Simulation summary

Mg32Pt17 (P-4m2), V_Pt^×, Pt-rich / r²SCAN / formation energy E_f: 0.41 eV
Mo6NiZn3N2 (P2_1), V_N^×, N-rich / r²SCAN / formation energy E_f: 1.54 eV